formula, symmetry, case, functional, remark, ω_max(Γ) [cm-1]
MgZn₂S₂Se, I4̄m2, -, PET-MAD-S 1.6 (machine-learned potential), without LO-TO splitting, 366
ZrSn₂S₂Se₄, P3m1, "ε_[0001] = -2.4%, uniaxial", HSE06+D3(BJ), without LO-TO splitting, 337